{"formula": "tetragonal InBP2", "sg": "P-4m2", "xc": "LDA", "remark": "doubtful: it includes the strain energy of another functional's geometry", "E_mix (ref. InP and BP, both F-43m) [meV/atom]": 357.7}